First-principles data

added Al atom in a-Al2O3, charge state +3, averaged over the lowest-energy site in each cell / DFT-r2SCAN (remark: a learned potential made the glass) / Q_B(Al): 2.59 e / net spin magnetization: 0 μB
Ti-site co-substituted SrTiO3 perovskite (1 Mg + 2 Nb, 8-f.u. cell), most stable configuration found, fully relaxed, P1 symmetry, pseudocubic a ≤ b ≤ c / r2SCAN+rVV10 (remark: not checked against measurements; its symmetry isn't settled) / a: 3.912 Å / unit cell parameter b: 3.913 Å / cell length c: 3.967 Å / V per formula unit: 60.73 Å3 / mean interoctahedral B–X–B bond angle: 170.8 °
O diffusion in bulk hcp Ru / DFT-PBEsol (remark: the same calculation in r2SCAN missed its lab check) / excess energy of O on a substitutional site over the most favorable O configuration there: 0.32 eV / ΔE(O_i) relative to the most stable O state there: 0.00 eV
gas-phase dissociative electron attachment e⁻ + Zr(NEt2)4 → Zr(NEt2)3 + NEt2⁻ / ωB97M-V//ωB97X-D3(BJ) (remark: not checked against measurements) / thermochemical threshold at 0 K: 3.18 eV
H-terminated Si(100)-(2×1) (one H per dimer atom), band of the bend of SiH bonded to three Si (2 modes per cell) at the reacting site before the step Si-H* + Hf(NEtMe)4 → Si-NEtMe* + HfH(NEtMe)3, in-plane cell area of 1.2 nm² / DFT-PBEsol (remark: not checked against measurements) / out-of-plane IR intensity per cell: 0.2 km/mol
gaseous SnMeF2, name: difluoro(methyl)tin / CCSD(T)//ωB97X-D3(BJ) (remark: not checked against measurements) / IP_vert: 9.32 eV / adiabatic ionisation potential (AIP): 8.34 eV / electron affinity at the fixed neutral geometry: 2.40 eV / adiabatic electron affinity (EA_a): 2.90 eV / vertical detachment energy of the anion: 3.24 eV
otherwise H-covered Ge(110), band of the Ge-H stretch of GeH bonded to three Ge (2 modes per cell) at the reacting site after the step SiH4(g) → SiH3* + H* (at two bonded surface atoms (bare Ge and bare Ge)), 1.4 nm² cell / rev-vdW-DF2 (remark: not checked against measurements; the product may have lower forms) / out-of-plane IR intensity per cell: 24 km/mol
HF(ads) on β-Mo2N(001) (Mo/N-term.) / detailed balance with unit sticking on r2SCAN+rVV10//rev-vdW-DF2 (remark: the same calculation in rev-vdW-DF2 missed its lab check on binding energies) / log10 of the desorption rate constant in s⁻¹ at 200 °C: 8.4 / log10 of the desorption rate constant in s⁻¹ at 300 °C: 9.5 / log10 of the desorption rate constant in s⁻¹ at 400 °C: 10.2